Calculated properties

When the reaction Al(iPr-amd)I2* → Al(iPr-amd)I* + I* on Al-terminated θ-CuAl2(001) (iPr-amd: N,N'-diisopropylacetamidinate) is calculated with RPBE//rev-vdW-DF2 (remark: this method puts whole depositions too far uphill), the ΔrE for separately adsorbed species is -0.65 eV.